First-principles data

Q: What does TASK give for a Ge vacancy near the interface of coherently strained Si0.5Ge0.5 on a Si(001) substrate (depth in Si0.5Ge0.5 = 4.9 Å relative to interface 1, first-shell neighbours 2×Ge, 2×Si) (remark: one site in one model; shallow levels aren't counted)?
A: The stable charge with the Fermi level at the VBM of Si0.5Ge0.5 is 0.00 e and the stable charge with the Fermi level at the CBM of Si0.5Ge0.5 is -2 e.